Computed values

## CdCr4MgSe8 (space group F-43m)
LDA results
remark: doubtful: it includes the strain energy of another functional's geometry
energy of mixing from CdCr2Se4 and MgCr2Se4 in the Fd-3m structure: -0.727 meV/atom